Simulation summary

Task: estimate the DFT-r2SCAN result for S substituting for Ni at the coincidence interface of Si-terminated NiSi2(111) with Si-terminated 3C-SiC(111) (lowest-energy site, one solute atom per 1.13 nm², 9:13 surface unit cell match, twist angle 13.9°, SiC strain 2.9% and 2.9%) (remark: an idealized interface, with no sites tried inside the SiC).
Answer: distance from the S solute to the nearest Si atom 2.11 angstrom, Bader charge of solute S -1.43 e, Hirshfeld-partitioned magnetic moment of solute S 0.00 Bohr magnetons and Voronoi volume of the S solute 15.8 Å3